| Compound | Space group | System | Functional | Remark | N(E) within ~0.4 eV of E$_F$ [states/eV per atom] |
|---|---|---|---|---|---|
| Ga$_{12}$TiY$_3$ | P4/mmm | neutral Ga self-interstitial, 32 atoms/cell | AM05 | - | 0.409 |
| B20 NiSi | P2$_1$3 | In incorporated on the Si sublattice, 1-in-16 replacement | DFT (PBEsol) | doubtful: the average over energy may be far from the value at the Fermi level itself, and can even change the other way | 0.350 |